1. monoclinic Cd3HgSe4 in Pm, #6, under biaxial strain of -3.6% in the (100) plane: r2SCAN d_max from Se to its first coordination shell 2.655 Å, out-of-plane strain normal to (100) 3.286 %
2. monoclinic Ca2Si3O8 in C2/m, #12: SevenNet-l3i5 (machine-learned potential) arithmetic mean of the Voigt and Reuss shear moduli 54.80 GPa, modulus of elasticity (Hill average) 145.7 GPa, ν_H 0.330, aggregate compressional wave velocity V_P 7.857 km/s, speed of sound (shear waves, polycrystal) 3.959 km/s, Debye temperature from elastic constants 600.1 K
3. monoclinic Li2Y2SiS6 in Cc, #9: r2SCAN atomic volume 22.1 Å³/atom
4. elpasolite Cs2NaSmCl6: r2SCAN atomic volume 31.7 Å³/atom